Calculated properties

We ran PBE+D3 on a CsCl-type AuMg(1 1 0) slab (11.5 Å film) (remark: doubtful: it includes the strain energy of another functional's geometry) and found that its E_surf is 1.40 J/m2.
We ran LDA on an orthorhombic WGeSi(1 0 0) slab [Cmcm, no. 63] (6.9 Å film) (remark: doubtful: it includes the strain energy of another functional's geometry) and found that its E_surf is 2.27 J/m2.
When the (111) surface of VZn3 [Pm-3m] (4.3 Å film) is calculated with SevenNet-0 (machine-learned potential), the E_surf is 1.05 J/m2.
We ran MACE-MPA-0 (machine-learned potential) on an orthorhombic SnGeN2(0 1 0) slab [Ima2, no. 46] (3.8 Å film) and found that its E_surf is 0.78 J/m2.
When the (010) surface of ZrSiN2F2 [Fdd2] (9.8 Å film) is calculated with GGA-PBEsol, the E_surf is 0.93 J/m2.
We ran GGA-PBE on the (001) surface of Pd3B [Pnma] (4.8 Å film) (remark: doubtful: it includes the strain energy of another functional's geometry) and found that its E_surf is 1.41 J/m2.
When an orthorhombic SnSiO4(0 1 0) slab [Cmmm, no. 65] (9.8 Å film) is calculated with PET-MAD-S 1.6 (machine-learned potential), the E_surf is 1.47 J/m2.
We ran GGA-PBE on an orthorhombic TiSi(0 1 0) slab [Cmmm, no. 65] (4.1 Å film) (remark: doubtful: it includes the strain energy of another functional's geometry) and found that its E_surf is 1.00 J/m2.
When a CsCl-type PbLi(1 1 0) slab (17.6 Å film) is calculated with r²SCAN (remark: doubtful: it includes the strain energy of another functional's geometry), the E_surf is 0.48 J/m2.
We ran MACE-MPA-0 (machine-learned potential) on a rhombohedral TaHfC2(11-20) slab [R-3m, no. 166] (9.6 Å film) and found that its E_surf is 3.01 J/m2.
When a hcp Al(0001) slab (9.4 Å film) is calculated with MS2 (remark: doubtful: it includes the strain energy of another functional's geometry), the E_surf is 0.97 J/m2. As measured, Al (Fm-3m) has a mean surface energy of 1.1 J/m² (300 K, approximate).
When an orthorhombic Ga2SeS(1 0 0) slab [Pmn21, no. 31] (3.7 Å film) is calculated with LDA (remark: doubtful: it includes the strain energy of another functional's geometry), the E_surf is 0.38 J/m2.